First-principles data

1. Cs4TlBi3 [Pmm2], neutral Tl-on-Bi antisite (site 2 of 3), 32-atom cell, from the pure elements: LDA defect formation energy 1.17 eV
2. CuO$_{6}$SrTe [P312, no. 149], H$_{i}^{0}$ center, 27-atom supercell, referenced to the pure elements: r²SCAN (remark: doubtful: the cells may differ in a second way, such as a distortion that only some of them made, so their differences needn't come from the stated change) defect formation energy -2.01 eV
3. BaSiSr [Pnma, no. 62], Sr$_{Ba}^{0}$ center, 24-atom supercell, referenced to the pure elements: rev-vdW-DF2 (remark: doubtful: it includes the strain energy of another functional's geometry) defect formation energy 0.10 eV
4. GaLaRh [P4/nmm, no. 129], V$_{La}^{0}$ center, 24-atom supercell, referenced to the pure elements: r²SCAN defect formation energy 2.92 eV